Computed values

Within PET-MAD-S 1.6 (machine-learned potential), Sn replacing Tl (site 1 of 2) in Cl₃FrTl (Fm3̄m, no. 225) (sublattice concentration 1/8) is found to have a substitution energy E_sub of -0.52 eV.

Within r2SCAN, Ga replacing Si (site 1 of 4) in CGe₅Si₄ (Imm2, no. 44) (sublattice concentration 1/20) is found to have a substitution energy E_sub of -0.02 eV.

Within PBEsol, Sn substituting for Bi in CsNaTlBi (R3m) (1 in 8) is found to have a substitution energy E_sub of 0.87 eV.

Within LDA, Cl substituting for Te in Sn3AsTe2 (P-1) (1 in 12) (remark: doubtful: it includes the strain energy of another functional's geometry) is found to have a substitution energy E_sub of -1.15 eV.

Zn substituting for Nb in rhombohedral KNbO3 (R3m) (1 in 7) was studied in r2SCAN, where its substitution energy E_sub equals 10.95 eV.

Within TM, Hf replacing Sc in BiRuSc₂ (P4/mmm, no. 123) (sublattice concentration 1/16) (remark: doubtful: it includes the strain energy of another functional's geometry) is found to have a substitution energy E_sub of 0.32 eV.

Within HSE06, Li replacing Cd (site 7 of 7) in Cd₇Se₅Te₂ (R3m, no. 160) (sublattice concentration 1/21) (remark: doubtful: it includes the strain energy of another functional's geometry) is found to have a substitution energy E_sub of 0.28 eV.

Within vdW-DF3-opt1, In replacing Al (next to 6 Al, 3 Cu and 3 W) in Al₈Cu₂MoW (P312, no. 149) (sublattice concentration 1/24) (remark: doubtful: it includes the strain energy of another functional's geometry) is found to have a substitution energy E_sub of 1.01 eV.

Pb replacing Hf (site 2 of 2) in Hf₃N₅Ti₂ (I4/mmm, no. 139) (sublattice concentration 1/15) was studied in GAM (remark: doubtful: it includes the strain energy of another functional's geometry), where its substitution energy E_sub equals 7.09 eV.

Within vdW-DF-cx, Cl replacing Se (site 3 of 7) in Mo₃Se₇TeTi (P1, no. 1) (sublattice concentration 1/14) (remark: doubtful: it includes the strain energy of another functional's geometry) is found to have a substitution energy E_sub of -0.40 eV.

Li replacing vanadium in kagome-staircase Ni₃O₈V₂ (sublattice concentration 1/4) was studied in PBEsol, where its substitution energy E_sub equals 5.08 eV.

Br replacing Cl (site 1 of 3) in Cl₄W (C2/m, no. 12) (sublattice concentration 1/24) was studied in r2SCAN (remark: doubtful: it includes the strain energy of another functional's geometry), where its substitution energy E_sub equals 0.43 eV.

La replacing Ba in BaRh₂Zn₂ (I4/mmm, no. 139) (sublattice concentration 1/5) was studied in BEEF-vdW (remark: doubtful: it includes the strain energy of another functional's geometry), where its substitution energy E_sub equals -1.19 eV.

Within HSE06, Al substituting for In in Sr2Au4InSn3 (P-4m2) (1 in 4) is found to have a substitution energy E_sub of -0.11 eV.

Hf replacing Zr (6-fold site) in AlN₂Zr₃ (P6₃/mmc, no. 194) (sublattice concentration 1/24) was studied in r2SCAN+SOC (remark: doubtful: it includes the strain energy of another functional's geometry), where its substitution energy E_sub equals 0.03 eV.

Within TM, As replacing P in P₃Pd (Im3̄, no. 204) (sublattice concentration 1/24) (remark: doubtful: it includes the strain energy of another functional's geometry) is found to have a substitution energy E_sub of 0.23 eV.

Within PET-OMat-S (machine-learned potential), Ge replacing As (site 1 of 4) in Al₄As₄CdSe (R3m, no. 160) (sublattice concentration 1/16) is found to have a substitution energy E_sub of 1.63 eV.

Within PBEsol, Cd substituting for Si (12-fold site) in C49 TiSi2 (Cmcm) (1 in 20) is found to have a substitution energy E_sub of 1.60 eV.

Within HSE06, P replacing O in B₂BaGeO₆ (R3̄, no. 148) (sublattice concentration 1/24) is found to have a substitution energy E_sub of 6.88 eV.

Within r2SCAN+SOC, Al replacing Zn in AgCuMg₃Y₃Zn (P3, no. 143) (sublattice concentration 1/6) (remark: doubtful: it includes the strain energy of another functional's geometry) is found to have a substitution energy E_sub of -0.15 eV.

Cl substituting for O (3-fold site) in Na2CoSnO4 (P2/m) (1 in 16) was studied in PBEsol, where its substitution energy E_sub equals 1.97 eV.

Within SOGGA11, B replacing Al (site 6 of 6) in Al₆AsPSb₄ (P1, no. 1) (sublattice concentration 1/24) is found to have a substitution energy E_sub of 2.23 eV.

Ti replacing Nb (14-fold site) in NNb₃ (Pnma, no. 62) (sublattice concentration 1/24) was studied in HSE06, where its substitution energy E_sub equals -0.17 eV.

Within r2SCAN+D3(BJ), Sb replacing S (site 3 of 3) in PtS₃SeTi (P3m1, no. 156) (sublattice concentration 1/12) is found to have a substitution energy E_sub of 2.27 eV.

Within r2SCAN, Zr replacing Ti in CaSb₂Ti (R3̄m, no. 166) (sublattice concentration 1/7) is found to have a substitution energy E_sub of -0.68 eV.

Be replacing Al in Al₂Ru (I4/mmm, no. 139) (sublattice concentration 1/18) was studied in PBEsol, where its substitution energy E_sub equals 0.81 eV.

Within SG4, Ga replacing Al (4-fold site) in Al₄NiSc (P2₁/m, no. 11) (sublattice concentration 1/16) is found to have a substitution energy E_sub of -0.02 eV.

Within MS-B86bl, Al substituting for Ga (6-fold site) in BaIr2Ga3 (Cmcm) (1 in 12) (remark: doubtful: it includes the strain energy of another functional's geometry) is found to have a substitution energy E_sub of -0.37 eV.

Ti replacing Al (next to 6 Al and 8 Ru) in Al₃Ru₂ (I4/mmm, no. 139) (sublattice concentration 1/15) was studied in rev-vdW-DF2 (remark: doubtful: it includes the strain energy of another functional's geometry), where its substitution energy E_sub equals -0.44 eV.

Pb replacing Ga in GaN₂Zr₃ (P6₃/mmc, no. 194) (sublattice concentration 1/6) was studied in r2SCAN, where its substitution energy E_sub equals 0.49 eV.

Ge substituting for Ag (site 1 of 2) in Ag3PS4 (Pmn21) (1 in 12) was studied in r2SCAN, where its substitution energy E_sub equals 1.50 eV.

Cu replacing Co in Al₄CoRu₃ (P4/mmm, no. 123) (sublattice concentration 1/4) was studied in HSE06, where its substitution energy E_sub equals -0.24 eV.